Simulation summary

## defect complex of an oxygen vacancy and an added nitrogen atom near the a-Al₂O₃/a-InGaZnO₄ heterointerface, a-Al₂O₃ side of interface 2, d = 5.1 Å
r2SCAN results
remark: one site in one model; includes a wider rearrangement of the stack; a lower structure may be missing; an unsure charge correction; not checked against measurements
Eb(N) at EF = EV of a-InGaZnO₄ (vs. free N atom, Eb > 0 means bound): 3.23 eV
binding energy Eb referenced to an isolated N atom, positive for a bound state, for the Fermi level at the middle of the amorphous InGaZnO₄ band gap: 1.72 eV

## defect complex of an oxygen vacancy and an added nitrogen atom near the a-Al₂O₃/a-InGa₃Zn₂O₈ heterointerface, a-Al₂O₃ side of interface 1, d = 5.2 Å
r2SCAN results
remark: one site in one model; a lower structure may be missing; not checked against measurements
dissociation energy for release of a free N atom, defect charge q = +2 in both initial and final states: 2.30 eV
Eb(N) at EF = EV of a-InGa₃Zn₂O₈ (vs. free N atom, Eb > 0 means bound): 2.97 eV
binding energy Eb referenced to an isolated N atom, positive for a bound state, for the Fermi level at the middle of the amorphous InGa₃Zn₂O₈ band gap: 2.52 eV
energy required to remove the N atom to a free atom, with the Fermi level at the CBM of amorphous InGa₃Zn₂O₈: 4.48 eV

## an O vacancy with added N near the interface of amorphous SiO2 on amorphous InGaZnO4 (model 2), 1.2 Å into the amorphous InGaZnO4 from interface 1
HISS results
remark: one site in one model; the defect moves or rebonds away from this site; a nearby site is lower; a lower structure may be missing; an unsure charge correction; not checked against measurements
Eb(N) at EF = EV of a-InGaZnO₄ (vs. free N atom, Eb > 0 means bound): 2.90 eV

## defect complex of an oxygen vacancy and an added nitrogen atom near the a-HfO₂/a-In₂O₃ heterointerface, a-In₂O₃ side of interface 1, d = 1.3 Å
HISS results
remark: one site in one model; not checked against measurements
dissociation energy for release of a free N atom, defect charge q = 0 in both initial and final states: 3.71 eV

## an O vacancy with added N near the interface of amorphous HfO2 on amorphous InGa3Zn2O8, 2.0 Å into the amorphous HfO2 from interface 1
HSE06 results
remark: one site in one model; includes a wider rearrangement of the stack; not checked against measurements
dissociation energy for release of a free N atom, defect charge q = +1 in both initial and final states: 4.33 eV

## defect complex of an oxygen vacancy and an added nitrogen atom near the a-Al₂O₃/a-InGaZn₄O₇ heterointerface, a-Al₂O₃ side of interface 1, d = 0.7 Å
HISS results
remark: one site in one model; includes a wider rearrangement of the stack; not checked against measurements
dissociation energy for release of a free N atom, defect charge q = +1 in both initial and final states: 3.37 eV
dissociation energy for release of a free N atom, defect charge q = 0 in both initial and final states: 5.77 eV

## defect complex of an oxygen vacancy and an added nitrogen atom near the a-HfO₂/a-InGaZn₄O₇ heterointerface, a-InGaZn₄O₇ side of interface 1, d = 2.7 Å
r2SCAN results
remark: one site in one model; not checked against measurements
dissociation energy for release of a free N atom, defect charge q = +1 in both initial and final states: 3.55 eV
dissociation energy for release of a free N atom, defect charge q = 0 in both initial and final states: 4.34 eV

## an O vacancy with added N near the interface of HfO2 on Si(001), 0.3 Å into the amorphous HfO2 from interface 1, the upper (001) face of Si against HfO2
HISS results
remark: one site in one model; the defect moves or rebonds away from this site; a nearby site is lower; includes a wider rearrangement of the stack; not checked against measurements
Eb vs. free N atom (EF = EV of Si, positive if bound): 7.47 eV
dissociation energy to release a free N atom with the Fermi level at midgap of Si (positive if bound): 6.77 eV

## oxygen vacancy after N addition in the near-interface region of Al₂O₃ (amorphous) on In₂O₃(001) (bixbyite), a-Al₂O₃ side of interface 1, d = 5.2 Å
HISS results
remark: one site in one model; the defect moves or rebonds away from this site; not checked against measurements
binding energy with respect to free atomic nitrogen for a Fermi level at the conduction-band edge of bixbyite-type In₂O₃ (positive means favourable): 5.88 eV

## O vacancy with added N near the interface of orthorhombic Hf0.5Zr0.5O2(100) on amorphous SiO2, within orthorhombic-phase Hf₀.₅Zr₀.₅O₂ at a distance of 0.7 Å from interface 1
HISS results
remark: one site in one model; includes a wider rearrangement of the stack; its depth differs with its charge; not checked against measurements
binding energy (positive if bound) relative to a free N atom (Fermi level at the VBM of orthorhombic Hf0.5Zr0.5O2): 7.54 eV

## defect complex of an oxygen vacancy and an added nitrogen atom near the a-Al₂O₃/a-SiO₂ heterointerface, a-Al₂O₃ side of interface 1, d = 1.2 Å
HISS results
remark: one site in one model; includes a wider rearrangement of the stack; not checked against measurements
dissociation energy for release of a free N atom, defect charge q = +1 in both initial and final states: 4.66 eV

## defect complex of an oxygen vacancy and an added nitrogen atom near the a-HfO₂/a-In₃GaZn₂O₈ heterointerface, a-HfO₂ side of interface 1, d = 0.1 Å
HSE06 results
remark: one site in one model; a lower structure may be missing; includes a wider rearrangement of the stack; not checked against measurements
Eb(N) at EF = EV of a-In₃GaZn₂O₈ (vs. free N atom, Eb > 0 means bound): 4.98 eV
binding energy Eb referenced to an isolated N atom, positive for a bound state, for the Fermi level at the middle of the amorphous In₃GaZn₂O₈ band gap: 2.72 eV

## defect complex of an oxygen vacancy and an added nitrogen atom near the a-Al₂O₃/a-In₃GaZn₂O₈ heterointerface, a-In₃GaZn₂O₈ side of interface 2, d = 0.6 Å
r2SCAN results
remark: one site in one model; a lower structure may be missing; not checked against measurements
energy required to remove the N atom to a free atom, with the Fermi level at the CBM of amorphous In₃GaZn₂O₈: 4.64 eV

## a Se vacancy with added N near the interface of amorphous HfO2 on monolayer WSe2, 1.6 Å into the monolayer WSe2 from interface 1
r2SCAN+rVV10 results
remark: one site in one model; not checked against measurements
dissociation energy for release of a free N atom, defect charge q = 0 in both initial and final states: 6.61 eV
dissociation energy for release of a free N atom, defect charge q = -1 in both initial and final states: 7.39 eV
binding energy (positive if bound) relative to a free N atom (Fermi level at the VBM of monolayer WSe2): 6.61 eV
binding energy (positive if bound) relative to a free N atom (Fermi level at mid-gap of monolayer WSe2): 7.12 eV
binding energy (positive if bound) relative to a free N atom (Fermi level at the CBM of monolayer WSe2): 7.39 eV

## an O vacancy with added N near the interface of monoclinic HfO2(001) on amorphous SiO2, 0.2 Å into the monoclinic HfO2 from interface 1
HSE06 results
remark: one site in one model; includes a wider rearrangement of the stack; not checked against measurements
dissociation energy for release of a free N atom, defect charge q = +1 in both initial and final states: 5.74 eV

## O vacancy with added N near the interface of SiO2 on Si3N4, a-Si₃N₄ side of interface 1, d = 0.2 Å
HISS results
remark: one site in one model; not checked against measurements
dissociation energy for release of a free N atom, defect charge q = 0 in both initial and final states: 5.10 eV
binding energy Eb referenced to an isolated N atom, positive for a bound state, for the Fermi level at the middle of the amorphous Si₃N₄ band gap: 5.88 eV